DFT results

At the spin-polarised G₀W₀@r²SCAN (with r²SCAN+U's spin-orbit coupling added) level, CuSiO3 (Pmma) shows a splitting of the conduction edge between the spins by G0W0 from r2SCAN with spin-orbit coupling of 0.00 eV, a band gap by G0W0 from r2SCAN with spin-orbit coupling of 4.79 eV and a margin from the conduction edge up to the lowest empty d level by G0W0 from r2SCAN with spin-orbit coupling of 0.00 eV.

At the spin-polarised G₀W₀@r²SCAN (with PBEsol+U's spin-orbit coupling added) level, CuCrO2 (P63/mmc) shows a splitting of the conduction edge between the spins by G0W0 from r2SCAN with spin-orbit coupling of 0.00 eV, a band gap by G0W0 from r2SCAN with spin-orbit coupling of 2.75 eV and a margin from the conduction edge up to the lowest empty d level by G0W0 from r2SCAN with spin-orbit coupling of 0.00 eV.